Calculated properties

| crystal | symmetry | theory | remark | result |
|---|---|---|---|---|
| Li3SbO4 | P-43n | GGA-PBEsol | doubtful | direction-averaged hole mass mh (harmonic mean) 1.622 mₑ |
| rhombohedral Bi2PbSnO6 | R-3, rhombohedral | r²SCAN | doubtful | direction-averaged hole mass mh (harmonic mean) 0.945 mₑ |
| cubic LiNbRhGa | F-43m, cubic | r²SCAN | - | direction-averaged hole mass mh (harmonic mean) 0.270 mₑ |
| rhombohedral SrTeO4 | R-3m, rhombohedral | PBEsol+U | doubtful | direction-averaged hole mass mh (harmonic mean) 2.425 mₑ |
| orthorhombic Ga2AlAs3 | C222, orthorhombic | TASK | - | direction-averaged hole mass mh (harmonic mean) 0.205 mₑ |
| monoclinic CuNb3O8 | C2/c, monoclinic | r2SCAN+D3(BJ) | - | direction-averaged hole mass mh (harmonic mean) 2.610 mₑ |
| SrSnSb2O8 | C2/m | HLE17 | doubtful | direction-averaged hole mass mh (harmonic mean) 3.459 mₑ |
| monoclinic Na2Al2S3Se | C2, monoclinic | GGA-PBEsol | doubtful | direction-averaged hole mass mh (harmonic mean) 0.701 mₑ |
| tetragonal BeZnSnSiP4 | I-4, tetragonal | GGA-PBEsol | - | direction-averaged hole mass mh (harmonic mean) 0.237 mₑ; arithmetic mean of the Voigt and Reuss shear moduli 51.16 GPa; Young's modulus E in the Hill approximation 127.6 GPa; C11 131.4 GPa; C12 59.21 GPa |
| BeCdZn2S4 | R3m | GGA-PBEsol | - | direction-averaged hole mass mh (harmonic mean) 0.512 mₑ; arithmetic mean of the Voigt and Reuss shear moduli 30.51 GPa; Young's modulus E in the Hill approximation 80.63 GPa; C11 115.5 GPa; C12 50.65 GPa |
| monoclinic Bi2Sb2SSeTe4 | Cm, monoclinic | r2SCAN+D3(BJ) | - | direction-averaged hole mass mh (harmonic mean) 0.237 mₑ; maximum phonon frequency at Γ (simulation cell) 220.3 cm⁻¹; mixing enthalpy with respect to Cm Sb4SSeTe4 and Cm Bi4SSeTe4 -1.783 meV per atom |
| tetragonal GaNbO4 | I-4, tetragonal | TASK | doubtful | direction-averaged hole mass mh (harmonic mean) 4.305 mₑ |
| tetragonal RbLiTeO4 | I-4, tetragonal | r²SCAN | doubtful | direction-averaged hole mass mh (harmonic mean) 4.160 mₑ |
| rhombohedral K2LiP | R3m, rhombohedral | DFT-LDA | - | direction-averaged hole mass mh (harmonic mean) 0.494 mₑ |
| Li2Sc2STe3 | C2 | HSE | doubtful | direction-averaged hole mass mh (harmonic mean) 2.048 mₑ |
| monoclinic ordered PbS0.6Te0.4 | C2/m, monoclinic | GGA-PBEsol | - | direction-averaged hole mass mh (harmonic mean) 0.115 mₑ; arithmetic mean of the Voigt and Reuss shear moduli 28.39 GPa; Young's modulus E in the Hill approximation 71.93 GPa; Poisson's ratio (Hill) 0.267; isotropic aggregate VP 3.329 km s⁻¹ |
| Be2SeS | Imma | r2SCAN+D3(BJ) | - | direction-averaged hole mass mh (harmonic mean) 0.648 mₑ; maximum phonon frequency at Γ (simulation cell) 678.7 cm⁻¹; mixing enthalpy with respect to P4/nmm BeSe and P4/nmm BeS 1.661 meV per atom |
| trigonal Hf2TiGeC4 | P3m1, trigonal | GGA-PBEsol | doubtful: two programs disagree under PBEsol | direction-averaged hole mass mh (harmonic mean) 1.343 mₑ |
| tetragonal ordered CaSe0.8Te0.2 | I4/m, tetragonal | MN15-L | - | direction-averaged hole mass mh (harmonic mean) 0.463 mₑ |
| NaTaF6 | Fm-3m | PBEsol+D3(BJ)-ATM | doubtful | direction-averaged hole mass mh (harmonic mean) 5.487 mₑ |
| tetragonal VSbO5 | P4/nmm, tetragonal | r2SCAN+D3(BJ) | - | direction-averaged hole mass mh (harmonic mean) 1.693 mₑ |
| monoclinic Rb2SnCl2I4 | C2/m, monoclinic | HSE | doubtful | direction-averaged hole mass mh (harmonic mean) 0.909 mₑ |
| CaAl2Te4 | P4/nbm | GGA-PBEsol | - | direction-averaged hole mass mh (harmonic mean) 0.452 mₑ; arithmetic mean of the Voigt and Reuss shear moduli 17.17 GPa; Young's modulus E in the Hill approximation 43.40 GPa; C11 41.67 GPa; C12 24.98 GPa |
| In6Te5S | Cm | HSE06+D3(BJ) | - | direction-averaged hole mass mh (harmonic mean) 0.222 mₑ; arithmetic mean of the Voigt and Reuss shear moduli 16.09 GPa; Young's modulus E in the Hill approximation 40.61 GPa; maximum phonon frequency at Γ (simulation cell) 276.4 cm⁻¹; mixing enthalpy with respect to R-3m InTe and R-3m InS 11.83 meV per atom; Poisson's ratio (Hill) 0.262 |